First-principles data

Within transition-state theory on optB88-vdW//r2SCAN+rVV10, the reaction [C2H5S]* + Ru(tmm)(CO)3 → [C2H5S]Ru(tmm)(CO)2* + CO (Ru(tmm)(CO)3 = tricarbonyl(trimethylenemethane)ruthenium) at a full inhibitor layer of ethanethiol (bound by EtSH → C2H5S* + ½ H2; 6.1 per nm²) on pristine Cu(111) (1.48 nm² periodic slab, gas held at 10 Pa) (remark: not checked against measurements; an upper limit; from a constrained structure, not a true saddle; other bonds change too; the true top may be higher; with estimated vibrations) is found to have an Arrhenius activation energy for reaction from the adsorbed state (250 °C) of 2.34 eV, a log10 of the surface reaction rate constant relative to the adsorbed state, k in s⁻¹, T = 250 °C of -8.9 and a log10 of the reaction probability per impingement at T = 250 °C of -23.6.
Within PBEsol, a single Pd adatom on W(110) (unreacted with the surface) (remark: the same calculation in r2SCAN+rVV10 missed its lab check) is found to have an Eb = E_slab + E_atom − E_slab+atom of 5.03 eV.
tricarbonyl(2,3-dimethylbutadiene)ruthenium adsorbed on bare β-Mo2N(001) (molecular adsorption, coverage 0.69 nm⁻²) was studied in rev-vdW-DF2 (remark: the same calculation in r2SCAN+rVV10 missed its lab check; partly dissociated, with a bond stretched by over 18%; the surface is metastable, as it has a lower form), where its adsorption energy (negative if bound) equals -3.47 eV.
Within PBE0-D3(BJ)//ωB97X-D3(BJ), e + MoO₂Cl₂(OH₂) → Cl + MoO₂Cl(OH₂)+ + 2e (dissociative ionization, gas phase) (remark: not checked against measurements) is found to have a thermochemical onset at 0 K of 11.28 eV.